| Compound | Space group | Functional | Remark | Result | measured |
|---|---|---|---|---|---|
| BeTe | P42/mnm | r²SCAN+rVV10 | - | theoretical least direct gap 2.51 eV | BeTe (zinc blende, F-43m): smallest direct gap 4.1 eV (300 K, optical reflection) |
| KB2C4N | P1 | r²SCAN+rVV10 | - | theoretical least direct gap 0.87 eV | - |
| orthorhombic CaMgSiS4 | #62 | DFT-HSE06 | - | theoretical least direct gap 4.33 eV | - |
| trigonal Ni6V2O9 | #163 | PBE0 | - | theoretical least direct gap 3.73 eV; density 6.10 g/cm³; energy above competing phases 44 meV/atom | - |
| orthorhombic K3ScAs2 | #72 | DFT-HSE06 | - | theoretical least direct gap 1.54 eV; theoretical band gap with spin-orbit coupling 1.53 eV | - |
| cubic Ho3Sc2Ga3O12 | #230 | DFT-HSE06 | 4f levels left out | theoretical least direct gap 5.52 eV; theoretical band gap with spin-orbit coupling 5.49 eV | - |
| orthorhombic Pa3AsN4 | #63 | DFT-r2SCAN | - | theoretical least direct gap 0.73 eV | - |
| trigonal ThCu2P2 | #164 | DFT-HSE06 | - | theoretical least direct gap 0.96 eV; theoretical band gap with spin-orbit coupling 0.32 eV | - |